Simulation summary

rev-vdW-DF2 gives COOH adsorbed on Ir(111) precovered with 1.2 (EtCp) per nm² (1.61 nm² cell) a Bader net charge Q_ads of -0.33 e, a Δφ on adsorption of 0.05 eV and a maximum harmonic vibrational wavenumber of the adsorbate of 3534 cm-1.
rev-vdW-DF2 gives Si2H6 on F-precovered Mo(321) (10.8 F/nm²) (1.11 nm² cell) (remark: an adsorbate has partly split; an adsorbed state may be short-lived; it may split as it lands) a Bader net charge Q_ads of -0.50 e, a Δφ on adsorption of 0.21 eV and a maximum harmonic vibrational wavenumber of the adsorbate of 2172 cm-1.
rev-vdW-DF2 gives SiCl4* on (CH3)3CN-precovered Si-terminated t-MoSi2(112) (2.4 (CH3)3CN per nm²) (1.65 nm² cell) a Bader net charge Q_ads of -0.03 e, a Δφ on adsorption of 0.10 eV and a maximum harmonic vibrational wavenumber of the adsorbate of 587 cm-1.
rev-vdW-DF2 gives RuF5* on NH-precovered Ru(0001), 7.9 NH nm⁻² (1.02 nm² cell) (remark: the layer rearranges into a higher form than its reference, and a lower one may exist) a Bader net charge Q_ads of -1.68 e, a Δφ on adsorption of 1.60 eV and a maximum harmonic vibrational wavenumber of the adsorbate of 565 cm-1.